Relaxed structures from a DFT study of interstitial N at the threading mixed (a+c) dislocation in GaN (P63mc)

They can include metastable forms and reference structures, such as a clean host or a free molecule. Learned potentials proposed many of the starting structures, and made any amorphous part.

The defect in the dipole's cell (Ga336N337, charge -2, net moment 1 μB), relaxed in r2SCAN:
673
Lattice="19.2073 -19.3712 2.4399 18.9034 19.3712 -3.2153 0 0 10.3674" pbc="T T T"
N 21.732 9.21 -1.763
N 17.021 11.973 -1.835
N 23.368 11.987 -1.772
N 20.215 11.975 -1.729
N 15.705 14.806 -1.677
Ga 13.719 10.152 -1.562
N 18.84 14.76 -1.597
N 21.984 14.757 -1.601
Ga 28.053 7.438 -1.499
Ga 26.465 10.154 -1.359
N 20.675 17.539 -1.388
N 17.508 17.574 -1.373
Ga 16.922 10.112 -1.258
Ga 15.412 12.936 -1.265
Ga 24.924 7.417 -1.196
Ga 23.318 10.152 -1.164
Ga 24.962 12.911 -1.165
Ga 26.628 4.705 -1.131
Ga 18.559 7.349 -1.134
Ga 21.767 7.386 -1.079
Ga 20.136 10.129 -1.129
Ga 18.619 12.896 -1.088
Ga 21.807 12.903 -1.061
Ga 20.333 4.615 -0.916
Ga 23.509 4.649 -0.944
Ga 17.27 15.691 -0.905
Ga 20.427 15.672 -0.889
Ga 28.592 2.06 -0.815
Ga 25.434 1.924 -0.718
Ga 19.117 18.452 -0.665
Ga 35.369 0.998 -0.584
Ga 32.197 1.248 -0.605
Ga 19.126 1.83 -0.633
Ga 22.282 1.871 -0.649
Ga 24.175 -0.881 -0.36
Ga 27.292 -0.768 -0.4
N 7.087 4.64 -0.278
N 32.573 4.78 -0.35
Ga 12.851 0.544 -0.127
Ga 34.173 3.775 -0.094
N 10.362 4.578 -0.113
N 8.859 7.386 -0.076
Ga 29.244 -3.423 0.048
Ga 9.892 0.845 0.038
Ga 3.589 0.922 0.075
Ga 6.748 0.915 0.054
N 10.513 10.172 0.059
N 12.126 7.318 0.213
Ga 16.779 -3.798 0.314
Ga 5.454 3.697 0.273
Ga 8.664 3.67 0.335
N 29.566 4.782 0.278
N 13.733 4.407 0.413
Ga 7.213 6.47 0.448
N 27.992 7.461 0.441
N 13.75 10.147 0.414
N 31.759 -4.486 0.567
Ga 11.934 3.584 0.561
Ga 10.433 6.422 0.634
N 15.342 7.276 0.594
N 26.42 10.177 0.586
Ga 31.407 -6.374 0.718
N 12.209 -4.778 0.736
Ga 31.199 4.045 0.737
N 16.939 10.118 0.709
N 15.406 12.957 0.702
Ga 15.398 -6.592 0.838
N 26.6 4.682 0.812
N 18.575 7.33 0.829
N 24.902 7.413 0.75
Ga 12.089 9.214 0.847
N 20.135 10.132 0.828
N 23.296 10.163 0.786
N 24.916 12.943 0.784
N 10.654 -7.445 0.897
N 17.125 4.506 0.925
Ga 29.616 6.585 0.896
N 21.768 7.374 0.875
N 18.606 12.915 0.872
N 21.778 12.927 0.893
N 20.357 4.583 1.044
N 23.519 4.624 1.007
Ga 13.68 6.3 1.018
N 17.196 15.727 1.048
Ga 13.849 -9.278 1.083
N 33.552 -1.635 1.087
N 28.635 1.99 1.138
Ga 28.03 9.261 1.072
Ga 13.716 12.039 1.073
N 20.375 15.708 1.065
Ga 13.848 -4.063 1.195
N 25.468 1.881 1.24
Ga 15.289 9.176 1.195
N 7.57 -7.395 1.251
Ga 12.284 -6.59 1.345
N 9.244 -4.672 1.281
Ga 33.322 -3.56 1.324
N 32.226 1.327 1.337
N 15.998 1.646 1.346
N 19.151 1.786 1.325
N 22.309 1.839 1.308
Ga 26.512 6.521 1.317
N 19.074 18.496 1.29
N 30.305 -0.577 1.402
N 35.378 1.04 1.376
Ga 28.205 3.819 1.403
Ga 16.957 6.404 1.406
Ga 18.522 9.202 1.418
Ga 24.892 9.242 1.353
Ga 16.953 11.987 1.386
Ga 10.702 -9.249 1.512
N 6.195 -4.613 1.517
Ga 23.377 6.478 1.521
Ga 21.73 9.223 1.468
Ga 20.179 11.976 1.498
Ga 23.36 11.987 1.462
Ga 15.466 14.815 1.497
N 11.208 -1.988 1.57
N 21.047 -0.958 1.641
N 24.196 -0.915 1.593
N 27.323 -0.837 1.552
Ga 15.585 3.524 1.574
Ga 20.194 6.453 1.551
Ga 18.748 14.746 1.623
Ga 21.939 14.745 1.629
N 8.077 -1.851 1.698
N 14.754 -1.364 1.701
N 17.881 -1.051 1.714
Ga 18.801 3.658 1.738
Ga 25.135 3.734 1.671
Ga 9.179 -6.51 1.794
N 4.928 -1.832 1.785
Ga 35.181 -0.853 1.817
N 12.83 0.573 1.803
Ga 21.991 3.702 1.76
N 34.147 3.859 1.841
Ga 20.628 17.515 1.838
Ga 10.844 -3.825 1.861
N 22.975 -3.707 1.907
N 26.143 -3.668 1.907
Ga 32.126 -0.633 1.909
Ga 17.45 17.534 1.851
N 19.841 -3.746 2.003
N 29.328 -3.551 1.993
N 3.614 0.945 2.031
N 6.773 0.941 2.008
N 9.905 0.884 1.989
Ga 23.947 0.954 2.019
Ga 27.129 1.034 1.957
Ga 30.333 1.378 1.995
N 23.08 -14.725 2.134
N 24.792 -6.464 2.128
Ga 17.655 0.838 2.095
Ga 20.787 0.916 2.062
N 19.915 -14.716 2.21
N 24.828 -11.973 2.245
N 23.261 -9.23 2.245
N 21.605 -6.49 2.169
N 28.039 -6.419 2.248
Ga 7.791 -3.71 2.152
Ga 14.651 0.584 2.246
Ga 33.843 1.998 2.15
N 5.478 3.719 2.231
N 21.633 -11.982 2.273
N 26.477 -9.209 2.29
N 16.756 -3.881 2.25
Ga 4.671 -3.691 2.283
Ga 25.841 -1.79 2.317
Ga 28.999 -1.684 2.277
N 8.693 3.701 2.298
N 16.79 -14.658 2.408
N 18.477 -11.972 2.444
N 20.088 -9.251 2.356
N 18.464 -6.54 2.367
Ga 19.531 -1.88 2.424
Ga 22.683 -1.837 2.352
Ga 12.877 -1.392 2.407
Ga 9.717 -1 2.395
N 7.229 6.482 2.409
Ga 16.379 -2.035 2.529
Ga 3.376 -0.921 2.52
Ga 6.541 -0.928 2.47
N 11.964 3.602 2.517
Ga 19.63 -18.447 2.56
N 16.937 -9.26 2.626
Ga 24.611 -4.587 2.618
N 31.08 3.776 2.554
N 10.467 6.434 2.601
Ga 21.487 -15.683 2.742
N 31.369 -6.464 2.655
Ga 21.458 -4.624 2.666
Ga 27.837 -4.507 2.691
Ga 11.566 1.71 2.717
Ga 8.395 1.824 2.734
Ga 5.225 1.852 2.728
N 15.339 -11.94 2.77
Ga 23.226 -7.374 2.818
N 15.338 -6.564 2.777
Ga 18.371 -4.686 2.85
Ga 2.058 1.846 2.76
N 29.551 6.534 2.834
N 12.119 9.204 2.823
Ga 18.351 -15.671 2.864
Ga 23.227 -12.908 2.855
Ga 21.695 -10.156 2.933
Ga 24.872 -10.125 2.895
Ga 20.081 -7.414 2.942
Ga 26.434 -7.329 2.85
Ga 7.104 4.616 2.945
Ga 32.683 4.682 2.895
Ga 20.068 -12.92 2.953
Ga 28.082 -10.117 3.011
N 13.79 -9.245 3.023
Ga 31.261 -4.474 3.013
N 13.727 -3.78 3.012
N 13.74 6.305 2.996
N 27.98 9.236 3.013
N 13.726 12.094 3.04
Ga 18.552 -10.169 3.124
Ga 29.678 -7.298 3.095
Ga 10.366 4.543 3.101
Ga 8.847 7.38 3.143
Ga 16.942 -12.893 3.196
N 12.209 -11.902 3.216
Ga 16.966 -7.446 3.238
N 15.315 9.184 3.167
N 12.22 -6.531 3.285
Ga 15.314 -4.727 3.333
N 33.183 -3.544 3.283
N 28.104 3.736 3.34
N 26.455 6.482 3.261
N 24.865 9.227 3.299
Ga 10.472 10.19 3.283
N 16.982 6.387 3.372
Ga 12.085 7.32 3.422
N 18.539 9.199 3.379
N 21.726 9.213 3.421
N 16.98 12.006 3.352
N 23.362 11.99 3.412
Ga 15.416 -10.152 3.46
N 10.645 -9.213 3.453
N 15.537 3.527 3.517
Ga 29.709 4.731 3.523
N 20.185 6.43 3.508
N 23.344 6.448 3.471
N 20.199 11.983 3.455
N 15.549 14.882 3.479
Ga 13.835 -12.815 3.616
N 25.067 3.685 3.617
Ga 13.766 4.436 3.647
Ga 13.677 10.206 3.624
N 18.793 14.769 3.58
N 21.967 14.759 3.581
Ga 13.843 -7.453 3.681
N 9.118 -6.467 3.738
N 18.762 3.627 3.697
N 21.941 3.661 3.713
Ga 28.052 7.437 3.685
N 10.746 -3.74 3.796
N 35.124 -0.825 3.765
N 32.096 -0.609 3.847
Ga 15.3 7.312 3.803
Ga 26.464 10.155 3.825
N 20.665 17.541 3.794
N 17.493 17.585 3.809
Ga 12.271 -10.119 3.884
N 27.061 0.983 3.914
N 30.278 1.311 3.936
Ga 16.903 10.134 3.923
Ga 15.358 12.991 3.906
Ga 12.357 -4.732 3.982
N 17.606 0.795 4.045
N 20.731 0.867 4.015
N 23.881 0.905 3.974
Ga 18.552 7.358 4.048
Ga 24.923 7.417 3.988
Ga 23.315 10.154 4.02
Ga 24.958 12.911 4.019
Ga 10.718 -7.425 4.141
N 7.722 -3.659 4.097
N 33.841 2.075 4.099
Ga 17.08 4.566 4.136
Ga 26.627 4.705 4.053
Ga 21.765 7.387 4.104
Ga 20.129 10.134 4.053
Ga 18.6 12.904 4.098
Ga 21.799 12.905 4.123
N 4.614 -3.651 4.233
N 28.922 -1.752 4.232
N 14.613 0.554 4.179
Ga 23.51 4.647 4.239
N 22.623 -1.887 4.305
N 25.776 -1.84 4.272
Ga 33.461 -1.813 4.288
N 12.823 -1.321 4.342
Ga 20.332 4.618 4.267
Ga 17.22 15.705 4.266
Ga 20.407 15.674 4.29
N 19.475 -1.936 4.378
N 6.485 -0.881 4.425
N 9.658 -0.948 4.354
Ga 28.593 2.062 4.368
N 19.652 -18.417 4.518
Ga 7.592 -7.394 4.493
Ga 9.27 -4.696 4.526
N 16.375 -2.114 4.479
N 3.326 -0.879 4.473
Ga 22.285 1.87 4.535
Ga 25.443 1.912 4.466
Ga 19.112 18.454 4.522
N 21.393 -4.669 4.616
N 24.55 -4.629 4.573
N 27.737 -4.568 4.648
Ga 35.338 0.955 4.591
Ga 32.199 1.223 4.573
Ga 15.977 1.727 4.567
Ga 19.127 1.832 4.55
N 21.504 -15.661 4.696
Ga 30.313 -0.57 4.665
N 11.504 1.791 4.675
N 2.014 1.889 4.713
N 5.184 1.893 4.683
N 8.356 1.871 4.69
N 18.355 -15.64 4.813
N 23.232 -12.895 4.809
N 23.189 -7.397 4.772
N 26.403 -7.36 4.813
N 18.287 -4.746 4.793
Ga 6.178 -4.626 4.753
Ga 11.155 -2.072 4.804
Ga 24.183 -0.884 4.822
Ga 27.318 -0.811 4.78
N 32.575 4.774 4.833
N 20.058 -12.905 4.902
N 21.673 -10.157 4.884
N 24.866 -10.131 4.852
N 20.027 -7.437 4.889
N 30.891 -4.553 4.87
Ga 8.042 -1.883 4.925
Ga 14.727 -1.28 4.939
Ga 17.864 -0.989 4.936
Ga 21.03 -0.92 4.868
N 7.087 4.642 4.907
N 28.09 -10.133 4.977
Ga 4.89 -1.852 5.014
N 16.913 -12.869 5.137
N 18.513 -10.169 5.069
N 29.648 -7.349 5.054
Ga 22.956 -3.676 5.137
Ga 26.117 -3.634 5.133
Ga 12.85 0.545 5.057
Ga 34.171 3.761 5.088
N 10.363 4.583 5.072
N 8.862 7.396 5.111
N 16.894 -7.477 5.18
Ga 19.831 -3.708 5.238
Ga 29.335 -3.578 5.217
Ga 9.89 0.846 5.222
Ga 6.746 0.916 5.237
Ga 18.106 -17.507 5.28
N 15.193 -4.819 5.27
Ga 3.583 0.921 5.259
N 10.518 10.204 5.257
Ga 19.96 -14.759 5.445
Ga 23.112 -14.753 5.363
N 15.361 -10.165 5.401
Ga 21.606 -6.464 5.401
Ga 24.776 -6.434 5.354
N 12.127 7.333 5.397
Ga 21.662 -11.994 5.507
Ga 24.838 -11.979 5.472
Ga 23.268 -9.219 5.475
Ga 26.465 -9.194 5.511
Ga 27.992 -6.379 5.458
Ga 16.779 -3.798 5.498
Ga 5.453 3.698 5.457
Ga 8.664 3.673 5.519
N 29.569 4.78 5.461
Ga 16.861 -14.719 5.647
N 13.773 -12.842 5.555
Ga 20.115 -9.244 5.593
N 13.767 -7.487 5.62
Ga 18.487 -6.513 5.608
N 13.731 4.413 5.596
Ga 7.215 6.475 5.633
N 27.993 7.459 5.625
N 13.734 10.206 5.594
Ga 18.528 -11.995 5.683
Ga 11.934 3.588 5.745
N 12.209 -10.145 5.823
Ga 31.216 -6.241 5.755
Ga 10.436 6.429 5.817
N 15.335 7.294 5.775
N 26.422 10.176 5.769
Ga 16.986 -9.273 5.868
N 12.207 -4.777 5.92
Ga 31.203 4.039 5.919
N 24.902 7.412 5.934
N 16.939 10.123 5.888
N 15.433 12.993 5.876
Ga 15.408 -11.979 6.011
Ga 15.397 -6.592 6.022
N 26.6 4.684 5.995
N 18.573 7.331 6.011
Ga 12.092 9.234 6.032
N 20.136 10.129 6.01
N 23.297 10.161 5.969
N 24.92 12.942 5.967
N 10.652 -7.445 6.08
N 17.122 4.511 6.107
Ga 29.618 6.583 6.079
N 21.768 7.372 6.058
N 18.619 12.914 6.058
N 21.785 12.925 6.077
N 20.356 4.584 6.227
N 23.519 4.624 6.19
Ga 13.679 6.308 6.201
Ga 13.705 12.128 6.221
N 17.316 15.74 6.217
N 20.419 15.712 6.242
Ga 13.848 -9.279 6.267
N 33.534 -1.622 6.251
N 28.637 1.996 6.321
Ga 28.031 9.26 6.256
N 7.567 -7.394 6.435
Ga 13.847 -4.063 6.378
N 25.468 1.882 6.422
Ga 15.282 9.199 6.372
Ga 12.279 -11.945 6.459
Ga 12.283 -6.59 6.529
N 9.241 -4.672 6.465
N 35.371 1.052 6.548
N 32.22 1.352 6.51
N 15.998 1.647 6.529
N 19.15 1.787 6.509
N 22.309 1.84 6.491
Ga 26.513 6.522 6.501
Ga 24.894 9.241 6.536
N 19.102 18.506 6.475
N 30.301 -0.553 6.594
Ga 28.204 3.823 6.586
Ga 16.953 6.411 6.587
Ga 18.522 9.202 6.601
Ga 16.961 11.983 6.564
Ga 23.365 11.984 6.645
Ga 10.701 -9.25 6.695
N 6.188 -4.612 6.7
N 27.319 -0.835 6.725
Ga 20.193 6.453 6.734
Ga 23.377 6.478 6.704
Ga 21.731 9.221 6.652
Ga 20.188 11.97 6.682
Ga 15.657 14.801 6.742
Ga 33.302 -3.466 6.824
N 11.207 -1.988 6.753
N 21.048 -0.958 6.824
N 24.197 -0.914 6.776
Ga 15.587 3.525 6.759
Ga 18.817 14.744 6.81
Ga 21.965 14.743 6.812
N 8.075 -1.851 6.881
N 14.754 -1.364 6.885
N 17.881 -1.051 6.898
Ga 18.8 3.66 6.921
Ga 21.991 3.702 6.943
Ga 25.135 3.735 6.853
Ga 9.177 -6.51 6.978
Ga 10.842 -3.825 7.045
N 4.923 -1.831 6.968
Ga 35.173 -0.835 7
N 12.83 0.573 6.987
N 34.147 3.864 7.024
Ga 17.481 17.544 7.029
Ga 20.647 17.517 7.022
N 22.977 -3.706 7.091
N 26.147 -3.66 7.092
Ga 32.126 -0.606 7.089
Ga 27.128 1.038 7.133
N 18.058 -17.46 7.232
N 19.842 -3.746 7.187
N 29.348 -3.54 7.175
N 3.612 0.946 7.214
N 6.771 0.942 7.191
N 9.904 0.884 7.173
Ga 20.787 0.916 7.245
Ga 23.947 0.956 7.202
Ga 30.337 1.406 7.194
N 23.077 -14.726 7.318
N 24.791 -6.462 7.313
Ga 7.787 -3.71 7.335
Ga 17.655 0.838 7.279
Ga 33.842 2.005 7.339
N 19.908 -14.724 7.394
N 24.828 -11.972 7.43
N 23.261 -9.23 7.429
N 21.604 -6.49 7.353
N 28.028 -6.403 7.43
N 16.756 -3.881 7.434
Ga 28.987 -1.659 7.443
Ga 14.651 0.584 7.429
N 5.479 3.721 7.415
N 21.631 -11.984 7.457
N 20.087 -9.252 7.54
N 26.478 -9.203 7.474
Ga 4.662 -3.691 7.464
Ga 22.683 -1.836 7.535
Ga 25.839 -1.783 7.504
N 8.694 3.703 7.481
N 16.786 -14.666 7.59
N 18.476 -11.975 7.628
N 18.464 -6.541 7.551
Ga 19.532 -1.88 7.608
Ga 12.877 -1.391 7.59
Ga 9.715 -0.999 7.578
N 7.237 6.491 7.593
Ga 19.619 -18.454 7.745
Ga 16.379 -2.035 7.713
Ga 3.372 -0.921 7.703
Ga 6.539 -0.928 7.653
N 11.964 3.602 7.701
N 31.078 3.777 7.739
N 16.937 -9.262 7.81
N 31.312 -6.274 7.768
Ga 21.459 -4.624 7.85
Ga 24.612 -4.584 7.8
N 10.47 6.437 7.784
Ga 21.484 -15.686 7.926
Ga 27.826 -4.499 7.867
Ga 11.566 1.709 7.9
Ga 2.058 1.847 7.943
Ga 8.394 1.824 7.917
Ga 5.225 1.853 7.911
Ga 18.342 -15.685 8.045
Ga 23.227 -12.908 8.039
N 15.34 -11.943 7.953
Ga 23.226 -7.373 8.002
Ga 26.435 -7.324 8.038
N 15.339 -6.565 7.961
Ga 18.372 -4.686 8.033
N 29.552 6.534 8.018
N 12.134 9.202 8.006
Ga 20.066 -12.924 8.136
Ga 21.695 -10.157 8.117
Ga 24.874 -10.123 8.078
Ga 20.081 -7.415 8.126
Ga 31.115 -4.269 8.082
Ga 7.107 4.621 8.128
Ga 32.682 4.683 8.079
Ga 28.088 -10.101 8.197
N 13.791 -9.247 8.207
N 13.729 -3.781 8.195
N 13.743 6.301 8.18
N 27.981 9.236 8.197
N 13.831 12.003 8.198
Ga 18.552 -10.171 8.308
Ga 29.695 -7.241 8.254
Ga 10.365 4.544 8.284
Ga 8.856 7.394 8.326
N 15.346 9.151 8.344
Ga 16.941 -12.899 8.379
N 12.211 -11.905 8.399
Ga 16.967 -7.447 8.422
N 26.456 6.483 8.445
N 12.221 -6.532 8.468
Ga 15.316 -4.728 8.516
N 28.104 3.739 8.524
N 24.868 9.226 8.482
Ga 10.503 10.222 8.459
Ga 15.417 -10.154 8.644
N 10.646 -9.214 8.636
N 16.992 6.376 8.554
Ga 12.086 7.316 8.606
N 18.553 9.186 8.562
N 33.584 -3.359 8.669
N 15.539 3.525 8.702
Ga 29.708 4.733 8.708
N 20.19 6.425 8.691
N 23.345 6.448 8.655
Ga 13.837 -12.82 8.799
N 25.064 3.691 8.799
Ga 13.765 4.431 8.83
Ga 13.844 -7.454 8.864
N 9.12 -6.468 8.921
N 35.2 -0.746 8.948
N 18.764 3.624 8.88
N 21.941 3.66 8.897
N 10.749 -3.741 8.979
N 32.131 -0.564 9.021
Ga 15.311 7.293 8.988
Ga 12.273 -10.121 9.067
N 27.045 1.006 9.09
N 30.281 1.317 9.131
Ga 12.359 -4.733 9.166
N 17.606 0.794 9.229
N 20.73 0.866 9.198
N 23.877 0.908 9.157
Ga 10.72 -7.427 9.325
N 7.729 -3.66 9.28
N 33.848 2.094 9.29
Ga 17.084 4.56 9.321
N 4.631 -3.65 9.414
N 28.865 -1.671 9.384
N 14.613 0.553 9.362
N 22.619 -1.887 9.488
N 25.768 -1.831 9.458
Ga 33.554 -1.678 9.513
N 12.824 -1.322 9.525
N 9.661 -0.949 9.537
N 19.474 -1.936 9.562
N 6.491 -0.88 9.608
N 19.649 -18.415 9.701
Ga 7.595 -7.396 9.676
Ga 9.274 -4.697 9.709
N 16.375 -2.115 9.663
N 3.339 -0.876 9.656
N 21.395 -4.67 9.799
N 24.554 -4.627 9.755
N 27.752 -4.546 9.823
Ga 30.343 -0.604 9.836
Ga 15.977 1.725 9.751
N 21.505 -15.66 9.879
Ga 6.188 -4.628 9.937
N 30.984 -3.797 9.914
N 11.505 1.79 9.858
N 2.023 1.893 9.897
N 5.188 1.893 9.866
N 8.358 1.87 9.873
N 18.354 -15.637 9.993
N 23.235 -12.892 9.993
N 24.876 -10.124 10.036
N 23.199 -7.394 9.957
N 26.436 -7.344 10.002
N 18.288 -4.746 9.977
Ga 11.157 -2.073 9.987
N 20.06 -12.903 10.085
N 21.677 -10.155 10.067
N 20.031 -7.437 10.072
Ga 8.046 -1.883 10.109
Ga 14.727 -1.281 10.123
Ga 17.864 -0.989 10.12
Ga 21.028 -0.92 10.052
N 28.112 -10.105 10.163
N 29.751 -7.255 10.239
Ga 4.899 -1.853 10.197
N 16.914 -12.867 10.32
N 18.515 -10.168 10.252
Ga 22.957 -3.675 10.321
Ga 26.114 -3.627 10.318
N 16.895 -7.477 10.364
Ga 19.832 -3.708 10.421
Ga 18.103 -17.502 10.461
Ga 23.113 -14.751 10.547
Ga 24.789 -6.431 10.538
N 15.193 -4.819 10.453
Ga 19.961 -14.757 10.628
N 15.361 -10.165 10.584
Ga 21.611 -6.464 10.584
N 13.773 -12.842 10.738
Ga 21.664 -11.993 10.69
Ga 24.842 -11.974 10.656
Ga 23.273 -9.217 10.658
Ga 26.476 -9.182 10.697
Ga 28.032 -6.35 10.652
Ga 16.862 -14.717 10.831
Ga 20.118 -9.243 10.777
N 13.768 -7.487 10.804
Ga 18.489 -6.513 10.791
Ga 18.529 -11.994 10.866
N 12.21 -10.144 11.006
Ga 16.987 -9.273 11.051
Ga 15.408 -11.979 11.195
Ga 12.28 -11.944 11.642
N 18.08 -17.434 12.415
